Crystal  Space group  Case  expt.  Method  Result
rock-salt niobium monocarbide  Fm-3m  (110) surface plane, 12.6 Å thin film  NbC (Fm-3m): mean surface energy 2.35 J/m²  PBEsol  γ_surf 3.39 J/m2
In3Sn  Cm  -  -  PET-OMat-S (machine-learned potential)  formation energy 0.05 eV/atom
HfNZr  Pmn21  (100) surface plane, 6.5 Å thin film  -  PBE  E_vac − E_F 3.19 eV
ordered AlP0.5As0.5  R3m  lead at the aluminum position (next to 3 As and 1 P), -1% biaxial strain in the (0001) plane (cubic {111}), 1 in 14 substituted  -  HSE06  calculated widest gap in the density of states around E_F 1.510 eV; calculated E_gap (HOMO-LUMO) 0.000 eV
ordered Ta0.5Nb0.5N  Amm2  (100) surface plane, 13.3 Å thin film  -  PW91  E_vac − E_F 4.21 eV
ordered Sc0.5In0.5N  P4/mmm  -  -  SCAN  electron effective mass m* 0.14 m_0
Mo2Si6W  C222  neutral vacancy on the tungsten sublattice, simulation box of 36 atoms  -  r²SCAN  average displacement of first-nearest-neighbor atoms away from the defect site -0.075 Å; maximum atomic displacement in the host lattice 0.123 Å
GaInS3  R32  -  -  PBEsol  a 6.369 Å; unit-cell edge length c 17.05 Å